Computed values

Task: estimate the r²SCAN result for AuPd₅Sb in P4/mmm.
Answer: interband ε2 (0.5 eV) 43, interband ε2 (0.75 eV) 24, interband ε2 (1 eV) 24, interband ε2 (1.25 eV) 21, interband ε2 (1.5 eV) 22 and interband ε2 (2 eV) 15

Q: What does r2SCAN+rVV10 give for Bi₄Sc₅Sn in I4/m?
A: The mean Bader charge (Sc) is 1.53 e, the mean Bader charge (Sn) is -1.65 e and the mean Bader charge (Bi) is -1.50 e.

Q: What does r2SCAN+rVV10 give for Br₈Hg₃Pb in C2/m?
A: The band centre from the valence band top (filled shells, Br 4p) is -1.97 eV.

Q: What does r²SCAN give for B₂BaPd₈Y in P6/mmm?
A: The unscreened plasma energy of free electrons is 3.42 eV, the least unscreened plasma energy over polarisations is 2.73 eV, the lowest plasmon is 5.66 eV, the plasmonic quality −ε1/ε2 at 633 nm is 0.06, the sunlight absorbed by an opaque piece is 42 % and the daylight through a 10 nm film is 24 %.

Task: estimate the HSE06 result for (NH4)2Cd3(SO4)3(OH)2·2H2O in Cmc21.
Answer: theoretical band gap 5.42 eV

Task: estimate the r²SCAN result for RhPtCu2 in C2/m.
Answer: volume 13.2 Å³/atom

Q: What does r2SCAN + spin-orbit coupling give for BaClNSr in R3̄m?
A: The valence spin splitting is 0.00 meV, the valence spin splitting coefficient α is 0.00 eV Å, the conduction spin splitting is 0.00 meV and the conduction spin splitting coefficient α is 0.00 eV Å.

Task: estimate the r²SCAN result for L10 NiZn.
Answer: bulk modulus 171 GPa

Q: What does r2SCAN+rVV10 shifted to the HSE06 gap give for C₈H₈Cl₂N₄Pd in P1̄?
A: The refractive index at long wavelengths is 1.87, the electronic permittivity is 3.50, the refractive index at 589 nm is 1.92, the birefringence at long wavelengths is 0.275, the birefringence at 589 nm is 0.304 and the Abbe number is 22.

Task: estimate the r²SCAN result for Ca5RhAu4 in P4/mmm.
Answer: colour CIELAB (L*) 79, colour CIELAB (a*) 3, colour CIELAB (b*) 8 and colour CIELAB (C*) 9

Q: What does r2SCAN+rVV10 give for Cs2NaScBi2 in Ibam?
A: The electrons per atom (filled shells, Cs 5p) is 6.0, the band centre from the valence band top (filled shells, Cs 5p) is -9.61 eV, the electrons per atom (filled shells, Sc 3d) is 1.6, the band centre from the valence band top (filled shells, Sc 3d) is -1.05 eV, the electrons per atom (filled shells, Bi 6s) is 1.8 and the band centre from the valence band top (filled shells, Bi 6s) is -9.77 eV.

Task: estimate the r²SCAN result for CrGa₂Mo₅ in P4̄m2.
Answer: states at the Fermi level per eV per atom of its element (Mo 4d) 0.50, states at the Fermi level per eV per atom of its element (Cr 3d) 0.73, states at the Fermi level per eV per atom of its element (Ga 4s) 0.011 and states at the Fermi level per eV per atom of its element (Ga 4p) 0.12